Computed values

Calculations on zinc-blende indium phosphide (F$\bar{4}$3m) (under biaxial strain of +2% in the (001) plane) with DFT-PBE yield a D$_{calc}$ of 4.495 g/cm^3, a mean nearest-neighbour distance of 2.597 angstrom, a minimum distance from P to its nearest neighbors of 2.597 angstrom, a longest center-to-vertex distance in the P coordination polyhedron of 2.597 angstrom and a lattice strain perpendicular to the (001) planes of -2.139 %. In the lab, unstrained InP (sphalerite, F-43m) shows a density of 4791 kg/m³.
With DFT-PBE, we obtain for orthorhombic zirconium silicate (ZrSiO$_{4}$) (Pmc2$_{1}$) a D$_{calc}$ of 4.586 g/cm^3, a mean nearest-neighbour distance of 1.852 angstrom, a unit-cell parameter a of 3.038 angstrom, a length of lattice vector b of 5.078 angstrom, a c-axis lattice parameter of 8.604 angstrom and a Si-site bond length averaged over the 7 nearest neighbours of 2.030 angstrom. In experiments on ZrSiO4 (zircon, I41/amd), the density is 4.6 g/cm³ (298 K).
With DFT-PBE, we obtain for corundum-type indium oxide a D$_{calc}$ of 6.945 g/cm^3, a mean nearest-neighbour distance of 2.158 angstrom, a unit-cell parameter a of 5.581 angstrom, a c-axis lattice parameter of 14.77 angstrom and an In-site bond length averaged over the 6 nearest neighbours of 2.224 angstrom. When it is measured, the density is 7.3115 g/cm³ (α, corundum) and a = 5.487, c = 14.51 Å (α, corundum).
With DFT-PBE, we obtain for orthorhombic Hf$_{3}$NbO$_{8}$ (Amm2) a D$_{calc}$ of 9.294 g/cm^3, a mean nearest-neighbour distance of 2.054 angstrom, a unit-cell parameter a of 3.596 angstrom, a length of lattice vector b of 7.191 angstrom, a c-axis lattice parameter of 10.45 angstrom and a Nb-site bond length averaged over the 4 nearest neighbours of 2.037 angstrom.
Calculations on orthorhombic lutetium tantalate (LuTaO$_{4}$) (Pnc2) with DFT-PBE yield a D$_{calc}$ of 9.050 g/cm^3 and a mean nearest-neighbour distance of 1.969 angstrom. As measured, LuTaO4 (phase not stated) has a density of 9.75 g/cm³.
Calculations on cubic ordered InSb$_{0.25}$P$_{0.75}$ (P$\bar{4}$3m) (under biaxial strain of +2.4% in the (001) plane) with DFT (LDA) yield a D$_{calc}$ of 5.104 g/cm^3, a mean nearest-neighbour distance of 2.592 angstrom, a minimum distance from Sb to its nearest neighbors of 2.737 angstrom, a longest center-to-vertex distance in the Sb coordination polyhedron of 2.737 angstrom and a lattice strain perpendicular to the (001) planes of -2.769 %.
With DFT-PBEsol, we obtain for tetragonal ScBiO$_{2}$S (I4mm) a D$_{calc}$ of 6.835 g/cm^3, a mean nearest-neighbour distance of 2.322 angstrom, a unit-cell parameter a of 3.671 angstrom, a c-axis lattice parameter of 11.47 angstrom and a S-site bond length averaged over the 12 nearest neighbours of 3.139 angstrom.
Calculations on hexagonal ordered AlSe$_{0.25}$S$_{0.75}$ (P$\bar{6}$m2) with PBE+D3(BJ) yield a D$_{calc}$ of 2.646 g/cm^3, a mean nearest-neighbour distance of 2.346 angstrom, a unit-cell parameter a of 3.592 angstrom and a c-axis lattice parameter of 31.80 angstrom.